When antipolar orthorhombic (Pbca) HfO2 with La on 12.5% of the cation sites, Ce on 6.25% of the cation sites and compensating vacancies on 3.12% of the O sites (stress-free, one quasi-random Hf26La4Ce2O62 cell) is calculated with PBEsol (remark: not checked against measurements; the polar phase is strongly distorted), the relative energy (polar Pca2_1 phase = 0) is 8.1 meV per formula unit.
When thermal ALD of Ir on Ir(111) using Ir(CH2CHCH2)3 and (CH3)2NNH2 (doses: 10 Pa for 2 s then 100 Pa for 10 s, with 5 s purges) is calculated with a mean-field microkinetic model on optB88-vdW//rev-vdW-DF2 (worse than guessing on published processes) (remark: this model missed its lab check; the precursor already loosens a ligand as it lands; the model has no sink for the precursor's carbon, so any that stays limits growth; no growth of Ir, with solid C favoured; that may be false, as this functional puts deposition too far uphill), the net Ir loading per cycle at T = 100 °C is 0.00 atoms/nm² and the net Ir loading per cycle at T = 200 °C is 0.029 atoms/nm².
We ran RPBE//rev-vdW-DF2 on dissociation of adsorbed CH2NH into CHNH* and H* on Si-terminated Mo3Si(110) (remark: not checked against measurements) and found that its ΔE of reaction with adsorbates at infinite separation is 0.61 eV.
We ran transition-state theory on PBEsol with r2SCAN+rVV10's prefactor on one Rh atom adsorbed on Si(111) with each topmost Si atom capped by a single H (remark: the same calculation in r2SCAN+rVV10 missed its lab check on barriers; it lies within the top layers, so is no ordinary adatom) and found that its single-path hopping rate in the most favourable direction at 25 °C is 8.9e-09 s⁻¹, its single-path hopping rate in the most favourable direction at 100 °C is 0.00013 s⁻¹, its single-path hopping rate in the most favourable direction at 250 °C is 7.2 s⁻¹ and its single-path hopping rate in the most favourable direction at 400 °C is 3100 s⁻¹.
We ran r²SCAN on an interstitial O2 molecule in amorphous In-Ga-Zn oxide (In:Ga:Zn = 2:1:2) (at a site beside a void where it rests at charge 0 as a triplet O2 molecule, with O bonded to Zn at 2.36 Å, and O bonded to no metal) (remark: a learned potential made the glass; not checked against measurements, and a related check on crystals missed; one site in one model; in a larger cell the conduction band may take its electrons) and found that its charge-state transition level (0/-1) under the CBM is 0.14 eV and its charge-state transition level (-1/-2) under the CBM is -0.09 eV.
When an O atom (neighbours Zn at 2.00 Å (which has 4 O), In at 2.08 Å (5 O), In at 2.10 Å (6 O), Zn at 2.39 Å (5 O); 2.55 Å from the defect) at an O vacancy holding two H (charge 0; as two H on metals; the missing O was bonded to 2 In and 2 Zn; nearest metals Zn at 1.9 Å, In at 2.1 Å, In at 2.2 Å, Zn at 3.0 Å and Zn at 3.3 Å) in amorphous indium-zinc oxide (1:2 In:Zn) is calculated with r²SCAN (remark: not checked against measurements; a learned potential made the glass; with the core hole its sign may differ), the O 1s BE shift (initial state only) vs. mean O BE of the defect-free film is -0.44 eV and the O 1s BE shift (initial state only, same atom, defective minus pristine) is -0.59 eV.
When acetylacetone (enol) adsorbed on fluorinated wurtzite ZnO(10-10), with 11.9 F per nm² (coverage 0.75 per nm², reacted: split into C5H7O2 (on Zn) and H (on O), 1 O-H bond opened) is calculated with r2SCAN+rVV10 (remark: not checked against measurements; the surface is metastable, as it has a lower form; other products may be lower), the energy change on reactive adsorption of the gas-phase molecule (negative if exothermic) is -1.50 eV.
When a pair made of a magnesium-on-zirconium substitution and an interstitial hydrogen atom (Mg_Zr–H_i) in monoclinic zirconia (space group P2_1/c) (charge -1, C1 symmetry, local vibrational mode: the 2nd highest of 2, a bend or wag of H across its bond to O) is calculated with PBEsol at r2SCAN's lattice, the harmonic frequency is 1146 cm-1.
When an interstitial aluminum atom (Al_i) in diamond-cubic germanium (space group Fd-3m) (net charge +1 e) is calculated with HSE06 (partly with r2SCAN force constants) + T-matrix (remark: not checked against measurements; from a small supercell, whose images affect the defect strongly), the frequency of resonant phonon scattering is 4.3 THz.
When Si-terminated IrSi(011) slab (axes b < a < c) carrying adsorbed SiCl2 is calculated with rev-vdW-DF2 (remark: this method missed its lab check on binding energies; some starts fell apart, so it may be short-lived), the ΔG of adsorption at 200 °C and a pressure of 10 Pa, harmonic adsorbate model is -1.70 eV, the ΔG of adsorption at 300 °C and a pressure of 10 Pa, harmonic adsorbate model is -1.43 eV and the ΔG of adsorption at 400 °C and a pressure of 10 Pa, harmonic adsorbate model is -1.17 eV.
We ran r2SCAN on r2SCAN+rVV10 geometries on a Sn atom (in C8H25N4Sn; bonded to 4 N, and to O of the surface) of reacted Sn(NMe2)4 (turned into C8H25N4Sn (with H from the slab, on Ga and O)) on non-crystalline InGaZnO4 carrying 6.9 OH per nm² of surface (adsorption density 0.86 nm⁻²) (remark: one small patch, and a learned potential made the glass; the surface is metastable, as it has a lower form; other products may be lower) and found that its ground-state QTAIM charge of Sn is 2.21 e, its net Bader charge of the core-ionized tin atom, core-hole charge included is 2.40 e and its ΔN_Bader of the adsorbate (core-hole state minus ground state, overestimates charge transfer) is 0.20.
We ran DD-r2SCAN on Ta on Si's site in zinc-blende SiGe (space group F-43m) (an ordered alloy, net spin 1 μB at charge 0 and 2 μB at charge -1) (remark: such values missed their lab check) and found that its emission bandwidth at 0 K for electron capture by a center of charge 0 is 0.06 eV and its FWHM at 0 K of the luminescence from hole capture by a centre of charge -1 is 0.06 eV.
We ran optB88-vdW//r2SCAN+rVV10 on tetrakis(dimethylamido)hafnium adsorbed on a full inhibitor layer of pivalic acid (bound by tBuCOOH → C5H9O2* + ½ H2; 3.8 per nm²) on bare Ru(0001) slab (surface cell area 1.57 nm²) (remark: not checked against measurements) and found that its E_ads of the molecule (negative = bound) is -0.87 eV.
We ran r²SCAN on the fcc Al(111) / 7 atomic planes of Ta-terminated rock-salt TaN(111) / fcc Al(111) junction (listed from the bottom up, matched at 16:13:16 surface cells, strained by up to 0.5%, each crystal's close-packed rows turned from the last one's by 14° then 14°, the two leads aligned) (remark: this method missed its lab check; an idealized interface; a lower structure may exist) and found that its work of adhesion per unit area of the upper Al to the TaN is 3.68 J m-2.
When interstitial C at the coincidence interface of B20 CoSi(001) with Ru(0001) (one impurity atom per 0.96 nm², near-coincidence match of 5:15 surface cells, in-plane rotation 11.6°, misfit accommodated by straining the ruthenium 2.5% and -1.4%) is calculated with r²SCAN (remark: not checked against measurements; an idealized interface, with no sites tried inside the Ru; the host has moments that may be an artifact; the interface was relaxed in a higher electronic state; the conductor would break within itself first), the free surface segregation energy, bulk CoSi interstitial site → CoSi fracture surface (negative when surface-bound) is -2.73 eV.
We ran ωB97X-D3(BJ) on gaseous i-Si4H10⁺ (doublet, cation of: isotetrasilane) and found that its largest Si-Si-Si angle (at the central atom) is 118 degrees.